Simulation summary

r2SCAN gives iron copper nitride (Fe12CuN4) (#204) a largest atomic moment of 2.69 μB, a magnetisation of 0.75 T, a size of the spin polarisation at Fermi level of 5 % and a lead of parallel spins over the best other order of -15 meV per magnetic atom. r2SCAN gives mercury gold sulfide (Hg3Au2S4) (#23) an energy of formation of -0.18 eV per atom. r2SCAN+rVV10 predicts that CdSnSeBr2 (Pnma) has a density of 5.45 g/cm³, an energy above competing phases of 33 meV/atom and a cohesive energy of 2.88 eV/atom. r2SCAN+rVV10 gives Sc2Se2IBr (#25) a density of 4.39 g/cm³, an energy above competing phases of 4 meV/atom and a cohesive energy of 4.64 eV/atom. r2SCAN predicts that lithium cobalt iron oxide (Li2CoFeO4) (#10) has a net moment of 0.00 μB per atom. r2SCAN gives manganese palladium aluminum antimonide (Mn2Pd4AlSb) (#123) a shear modulus of 31 GPa and a Young's modulus of 87 GPa. r2SCAN+U gives lithium manganese vanadium fluoride (LiMnVF6) (#102) a mean voltage of taking out all its Li of 4.26 V. r2SCAN+rVV10 predicts that Ti2HgN2Cl4 (#14) has an energy of formation of -1.52 eV per atom. a test of r2SCAN's magnetic order (no splitting calculated) gives manganese chromium selenide (Mn2CrSe3) (#193) a mean altermagnetic splitting in HSE06 of 0.000 eV. LDA gives the Eu-Ir-Ga-Sn compound EuIrGaSn (#36) a largest atomic moment of 6.61 μB, a magnetisation of 1.00 T, a size of the spin polarisation at Fermi level of 45 % and a lead of parallel spins over the best other order of 7 meV per magnetic atom. r2SCAN predicts that the Hf-Co compound HfCo5 (#216) has a density of 10.49 g/cm³, an energy above competing phases of 45 meV/atom, a cohesive energy of 5.12 eV/atom and a states at Fermi level of 0.97 per eV per atom. PBE gives Zr2GaAsS2 (#115) a density of 6.03 g/cm³, a cohesive energy of 5.23 eV/atom and a states at Fermi level of 0.14 per eV per atom.